Simulation summary

tetragonal Mg1 N2 Sn1 (#115), temperature: 300
functional: r2SCAN+rVV10
lattice contribution to the c-axis thermal conductivity at 300 K from Boltzmann transport theory at the r2SCAN level: 56.24 W/(m·K)
Δκ_L/κ_L from natural to isotopically pure composition (r2SCAN+vdW, 300 K): 24.8 %